Within r2SCAN molecular dynamics, the recoil ejection of Br from the surface of amorphous InGaZnO4 loaded with 6.0 nm⁻² HBr, starting from the bare surface (bromine at the very top of the slab, attached through 1 Br–Zn bond, recoiling perpendicularly outward, 0 K, 1.16 nm² cell) (remark: not checked against measurements; a learned potential made the glass) is found to have an outward kinetic energy left to the Br once it has escaped (estimated after a recoil of 4.982 eV) of 0.13 eV and an outward kinetic energy left to the Br once it has escaped (estimated after a recoil of 5.901 eV) of 1.28 eV.